TaRhSn in P63mc by r2SCAN -> net magnetization 0.00 μB per atom
MnF2 in P-31m by r2SCAN -> net magnetization 0.56 μB per atom
C1 N2 Sr1 in I4/mcm, No. 140 by r2SCAN -> net magnetization 0.00 μB per atom
KLiMg2H6 in P-31m by r2SCAN -> net magnetization 0.00 μB per atom
Sb3 Ti2 Zr1 in P6$_3$/mmc, No. 194 by r2SCAN -> net magnetization 0.00 μB per atom
Ba1 Fe2 O3 in Imm2, No. 44 by r2SCAN+U -> net magnetization 0.00 μB per atom
BaB2O4 in R3c by r2SCAN -> net magnetization 0.00 μB per atom
YTiCoSn in F-43m by r2SCAN -> net magnetization 0.47 μB per atom
HfVB4 in P6/mmm by r2SCAN -> net magnetization 0.00 μB per atom
YCo4In in F-43m by r2SCAN -> net magnetization 1.08 μB per atom
Lu2YIr in Pnma by r2SCAN -> net magnetization 0.00 μB per atom
Bi1 K1 O4 Pd2 in P4/mmm, No. 123 by r2SCAN+rVV10 -> net magnetization 0.00 μB per atom
NaCuMnO4 in Imma by r2SCAN+U -> net magnetization 0.14 μB per atom
B1 O4 V1 in R$\bar{3}$, No. 148 by r2SCAN -> net magnetization 0.00 μB per atom
pyrochlore Bi$_2$Ru$_2$O$_7$ by r2SCAN -> net magnetization 0.00 μB per atom
Au1 F5 Fe1 in P$\bar{1}$, No. 2 by r2SCAN+U -> net magnetization 0.00 μB per atom
Ti2NiSi2 in P4/mbm by r2SCAN -> net magnetization 0.00 μB per atom
Cs3 Fe4 S6 in C2/m, No. 12 by r2SCAN -> net magnetization 0.00 μB per atom
Co7 Ge1 in Im$\bar{3}$m, No. 229 by r2SCAN -> net magnetization 1.61 μB per atom
ordered Zr$_{0.25}$Ti$_{0.75}$Rh in Cmmm, No. 65 by r2SCAN -> net magnetization 0.00 μB per atom
La1 Na1 S4 in P4/nbm, No. 125 by r2SCANh -> net magnetization 0.00 μB per atom
As2 B1 Ta3 in P6$_3$/mmc, No. 194 by PBE -> net magnetization 0.00 μB per atom
NaAsTe2 in C2/c by r2SCAN -> net magnetization 0.00 μB per atom
Cs2ThSe3 in Cmcm by r2SCAN+rVV10 -> net magnetization 0.00 μB per atom